First-principles data

Q: What does MS-B86bl give for the point defect Mo_Sn in zeta′-Au5Sn (1-in-4 replacement)?
A: The near-Fermi-level density of states (DOS, window half-width ≈ 0.4 eV) is 0.424 states/eV per atom.

Q: What does DFT (PBEsol) give for the point defect Ca_Ba (9-fold site) in trigonal Ba5V5O14 in No. 164 (1-in-5 replacement)?
A: The near-Fermi-level density of states (DOS, window half-width ≈ 0.4 eV) is 0.395 states/eV per atom, the electron spin polarization in an energy window around EF is 45.01 %, the total spin moment ms of the cell is 5 μ_B and the largest local spin magnetic moment μ_spin is 1.522 μ_B.

Task: estimate the r²SCAN+SOC result for the point defect Zn_Sn in cubic Pt7Sn in No. 225 (1-in-4 replacement).
Answer: near-Fermi-level density of states (DOS, window half-width ≈ 0.4 eV) 0.927 states/eV per atom

Task: estimate the AM05 result for the point defect V_O× (5-fold site) in tetragonal Na4TcO5 in No. 79 (cell size N_atoms = 30).
Answer: near-Fermi-level density of states (DOS, window half-width ≈ 0.4 eV) 0.550 states/eV per atom

Q: What does DFT (r2SCAN) give for C substituting for N in TiMoN2 in P-3m1 (1 in 18)?
A: The near-Fermi-level density of states (DOS, window half-width ≈ 0.4 eV) is 0.473 states/eV per atom.

Q: What does hybrid DFT (HSE06) give for a vanadium atom occupying a Ti lattice site in C15 TiCr2 (1-in-8 replacement)?
A: The near-Fermi-level density of states (DOS, window half-width ≈ 0.4 eV) is 0.376 states/eV per atom.

Task: estimate the DFT (r2SCAN) result for a neutral Cu vacancy in AuCu3 in P63/mmc (24-atom cell).
Answer: near-Fermi-level density of states (DOS, window half-width ≈ 0.4 eV) 0.299 states/eV per atom

Q: What does DFT (PBEsol) give for TiNbCN in I41md?
A: The near-Fermi-level density of states (DOS, window half-width ≈ 0.4 eV) is 0.343 states/eV per atom.

Task: estimate the BEEF-vdW result for Ca2Zn3In in Cm.
Answer: near-Fermi-level density of states (DOS, window half-width ≈ 0.4 eV) 0.495 states/eV per atom

Task: estimate the optPBE-vdW result for the point defect V_Fe× in tetragonal MnFeCo2Ni4 in No. 99 (cell size N_atoms = 32).
Answer: near-Fermi-level density of states (DOS, window half-width ≈ 0.4 eV) 1.261 states/eV per atom, electron spin polarization in an energy window around EF -6.54 %, total spin moment ms of the cell 38.89 μ_B and largest local spin magnetic moment μ_spin 2.870 μ_B

Q: What does optPBE-vdW give for the point defect As_Sn in hexagonal Ba5Ga5Sn in No. 187 (1-in-4 replacement)?
A: The near-Fermi-level density of states (DOS, window half-width ≈ 0.4 eV) is 0.399 states/eV per atom.

Q: What does DFT (r2SCAN) give for the point defect V_Sn× (site 1 of 2) in tetragonal Pt12GaSn3 in No. 123 (cell size N_atoms = 32)?
A: The near-Fermi-level density of states (DOS, window half-width ≈ 0.4 eV) is 0.555 states/eV per atom.

Task: estimate the DFT (r2SCAN) result for the point defect Mg_Rh× in orthorhombic CaMg4Rh in No. 51 (cell size N_atoms = 24).
Answer: near-Fermi-level density of states (DOS, window half-width ≈ 0.4 eV) 0.521 states/eV per atom

Task: estimate the DFT (PBEsol) result for the point defect N_C in hexagonal Ta3ZnC2 in No. 194 (1-in-16 replacement).
Answer: near-Fermi-level density of states (DOS, window half-width ≈ 0.4 eV) 0.402 states/eV per atom

Task: estimate the DFT (PBEsol) result for a neutral Mg-on-Ge antisite in Sr2Mg2SiGe in P4mm (24-atom cell).
Answer: near-Fermi-level density of states (DOS, window half-width ≈ 0.4 eV) 0.299 states/eV per atom

Q: What does r²SCAN+SOC give for a neutral K vacancy (16-fold site) in K8Na3Tl13 in R-3m (24-atom cell) (remark: doubtful: the average over energy may be far from the value at the Fermi level itself, and can even change the other way)?
A: The near-Fermi-level density of states (DOS, window half-width ≈ 0.4 eV) is 0.356 states/eV per atom.

Q: What does DFT (PBEsol) give for Sc substituting for Bi in La2BiO2 in I4/mmm (1 in 5)?
A: The near-Fermi-level density of states (DOS, window half-width ≈ 0.4 eV) is 0.263 states/eV per atom.

Q: What does hybrid DFT (HSE06) give for tetragonal ordered PtNiGe0.5Si0.5 in No. 99?
A: The near-Fermi-level density of states (DOS, window half-width ≈ 0.4 eV) is 0.112 states/eV per atom.

Task: estimate the DFT (PBEsol) result for Lu substituting for Ti in AlB2-type TiB2 in P6/mmm (1 in 8).
Answer: near-Fermi-level density of states (DOS, window half-width ≈ 0.4 eV) 0.136 states/eV per atom

Q: What does DFT (r2SCAN) give for trigonal Fe3Co3Ni4 in No. 156?
A: The near-Fermi-level density of states (DOS, window half-width ≈ 0.4 eV) is 0.790 states/eV per atom, the electron spin polarization in an energy window around EF is -66.12 % and the largest local spin magnetic moment μ_spin is 2.810 μ_B.

Task: estimate the optB86b-vdW result for monoclinic Au4Cu3In in No. 12.
Answer: near-Fermi-level density of states (DOS, window half-width ≈ 0.4 eV) 0.310 states/eV per atom

Q: What does WC give for a neutral La vacancy in La2Cu2Ga in C2/m (35-atom cell)?
A: The near-Fermi-level density of states (DOS, window half-width ≈ 0.4 eV) is 0.820 states/eV per atom.

Q: What does vdW-DF-C09 give for orthorhombic Ta3C2N in No. 40?
A: The near-Fermi-level density of states (DOS, window half-width ≈ 0.4 eV) is 0.458 states/eV per atom.

Task: estimate the DFT (PBEsol) result for Hg substituting for Al (next to 3 Al and 8 Cu) in eta2-AlCu in C2/m (10% Hg).
Answer: near-Fermi-level density of states (DOS, window half-width ≈ 0.4 eV) 0.226 states/eV per atom

Q: What does DFT (PBEsol) give for Tl substituting for Al in MnAl12 in Im-3 (8.33% Tl)?
A: The near-Fermi-level density of states (DOS, window half-width ≈ 0.4 eV) is 0.324 states/eV per atom.

Task: estimate the DFT-LDA result for tetragonal Cs2WOBr5 in No. 107 (remark: doubtful: the average over energy may be far from the value at the Fermi level itself, and can even change the other way).
Answer: near-Fermi-level density of states (DOS, window half-width ≈ 0.4 eV) 0.282 states/eV per atom

Task: estimate the DFT (r2SCAN) result for cubic Laves phase Mg2Th.
Answer: near-Fermi-level density of states (DOS, window half-width ≈ 0.4 eV) 0.915 states/eV per atom

Q: What does hybrid DFT (HSE06) give for monoclinic Sr2AuZn5 in No. 11?
A: The near-Fermi-level density of states (DOS, window half-width ≈ 0.4 eV) is 0.433 states/eV per atom.

Q: What does BEEF-vdW give for the point defect Cu_Ag in cubic MgTiAuAg in No. 216 (1-in-8 replacement)?
A: The near-Fermi-level density of states (DOS, window half-width ≈ 0.4 eV) is 0.644 states/eV per atom.

Task: estimate the r²SCAN+rVV10 result for the point defect Ge_Fe in awaruite (Ni3Fe) (1-in-8 replacement).
Answer: near-Fermi-level density of states (DOS, window half-width ≈ 0.4 eV) 0.600 states/eV per atom, electron spin polarization in an energy window around EF -52.55 %, total spin moment ms of the cell 37.98 μ_B and largest local spin magnetic moment μ_spin 3.204 μ_B

Task: estimate the DFT (PBEsol) result for the point defect La_In× in tetragonal La2Zn2In in No. 127 (cell size N_atoms = 30).
Answer: near-Fermi-level density of states (DOS, window half-width ≈ 0.4 eV) 0.870 states/eV per atom

Q: What does hybrid DFT (HSE06) give for Sc3P in Pnma?
A: The near-Fermi-level density of states (DOS, window half-width ≈ 0.4 eV) is 0.533 states/eV per atom.